W2Cr2PN3 (space group P3m1) by DFT-PBE => E_form -0.26 eV/atom